DFT results

r2SCAN+rVV10 gives Sn-doped monoclinic Hf0.5Zr0.5O2 (P21/c) with 37.5% of cation sites substituted (stress-free, one quasi-random Sn12Hf10Zr10O64 cell) (remark: the monoclinic phase is strongly distorted) a lattice angle β of 95.2 degrees and a cell volume normalised by the number of cation sites of 35.19 Å3.

r2SCAN+rVV10 gives P21/c HfO2 with 6.25% of the cations replaced by Eu, charge-balanced by O vacancies at 1.56% site concentration (stress-free, one quasi-random Hf30Eu2O63 cell) a lattice angle β of 99.2 degrees and a cell volume normalised by the number of cation sites of 34.90 Å3.